When IrSSb [Pca2₁] is calculated with r2SCAN, the electron mass (along b) is 0.66 m_e, the electron mass (along a) is 0.70 m_e and the electron mass (along c) is 0.74 m_e. We ran r2SCAN on O₃RaSi [P2₁2₁2₁] and found that its electron mass (along c) is 0.34 m_e, its electron mass (along b) is 0.41 m_e and its electron mass (along a) is 0.43 m_e. We ran r2SCAN on Eu₂O₈P₂Sr [R-3m] and found that its electron mass (in the ab plane) is 1.9 m_e and its electron mass (along c) is 1.2 m_e. We ran r2SCAN+U on BaCoNd₂O₅ [Immm] and found that its electron mass (along c) is 0.60 m_e, its electron mass (along b) is 0.92 m_e and its electron mass (along a) is 1.6 m_e. We ran r2SCAN on BaBeF₄ [Pnma] and found that its electron mass (along b) is 0.47 m_e, its electron mass (along a) is 0.59 m_e and its electron mass (along c) is 0.61 m_e. When CaAg2SnSe4 [I222] is calculated with r2SCAN+rVV10, the electron mass (along a) is 0.19 m_e, the electron mass (along c) is 0.42 m_e and the electron mass (along b) is 0.46 m_e. We ran r2SCAN+U on NiV2(NH3)2O6 [Pnma] and found that its electron mass (along a) is 0.98 m_e, its electron mass (along c) is 9.1 m_e and its electron mass (along b) is 12 m_e. When LiTe₂TlZn [C2/m] is calculated with r2SCAN+rVV10, the electron mass (at 9° from the normal to the ab plane) is 0.26 m_e, the electron mass (along b) is 0.41 m_e and the electron mass (at 9° from a) is 1.2 m_e. When DyLi₂S₄Y [P2/m] is calculated with r2SCAN, the electron mass (at 6° from the normal to the bc plane) is 0.57 m_e and the electron mass (across that direction) is 0.46 m_e. We ran r2SCAN on KO₃RbSe [P-3m1] and found that its electron mass (in the ab plane) is 1.4 m_e and its electron mass (along c) is 2.2 m_e. We ran r2SCAN on Cu₂La₂O₅ [C2/c] and found that its electron mass (along b) is 4.1 m_e and its electron mass (along a) is 8.1 m_e. When Br₅CsMnSr [C2/c] is calculated with r2SCAN+U+rVV10, the electron mass (along b) is 0.37 m_e, the electron mass (at 18° from the normal to the bc plane) is 0.38 m_e and the electron mass (at 18° from c) is 0.43 m_e. We ran r2SCAN+rVV10 on NaLiNbBr6 [P-31c] and found that its electron mass (in the ab plane) is 2.1 m_e and its electron mass (along c) is 6.8 m_e. We ran r2SCAN+U on FeKO₈Se₂ [C2/m] and found that its electron mass (along a) is 4.4 m_e and its electron mass (along b) is 10 m_e. We ran r2SCAN+U on CoFeGe2O6 [C2/c] and found that its electron mass (at 8° from c) is 0.34 m_e and its electron mass (across that direction) is 0.38 m_e. We ran r2SCAN on HO₈Rb₃Se₂ [C2/c] and found that its electron mass (along b) is 0.57 m_e, its electron mass (at 20° from c) is 0.59 m_e and its electron mass (at 5° from [101]) is 0.60 m_e. When Ge₇N₁₀Sr [Pc] is calculated with r2SCAN, the electron mass (at 3° from [101]) is 0.27 m_e, the electron mass (at 17° from [10−1]) is 0.29 m_e and the electron mass (along b) is 0.32 m_e. When Ba₃NaO₆Ru [R-3c] is calculated with r2SCAN, the electron mass (in the ab plane) is 12 m_e and the electron mass (along c) is 16 m_e. When H₆IrNa₃ [Pnma] is calculated with r2SCAN, the electron mass (along b) is 0.44 m_e, the electron mass (along a) is 0.62 m_e and the electron mass (along c) is 1.3 m_e. We ran r2SCAN+rVV10 on BeRb₂Se₄Si [Fddd] and found that its electron mass (along a) is 0.56 m_e, its electron mass (along b) is 1.4 m_e and its electron mass (along c) is 4.1 m_e. When BaCdFP [P4/nmm] is calculated with r2SCAN, the electron mass (in the ab plane) is 0.21 m_e and the electron mass (along c) is 1.5 m_e. We ran r2SCAN+rVV10 on C₉H₆O₄Zn [P2₁/c] and found that its electron mass (at 25° from [101]) is 3.2 m_e, its electron mass (at 32° from [10−1]) is 3.9 m_e and its electron mass (along b) is 6.2 m_e. We ran r2SCAN+rVV10 on BaS₃Te [Pna2₁] and found that its electron mass (along a) is 0.50 m_e, its electron mass (along b) is 0.52 m_e and its electron mass (along c) is 0.82 m_e. We ran r2SCAN+rVV10 on C₁₀H₁₈Cl₂N₂O₄Zn [C2/c] and found that its electron mass (at 3° from a) is 1.6 m_e, its electron mass (at 3° from the normal to the ab plane) is 1.9 m_e and its electron mass (along b) is 2.4 m_e.